Computed values

PBEsol gives TaTiSr₂O₆ [I4/m, tetragonal] a mean atomic volume of 12.4 Å³/atom.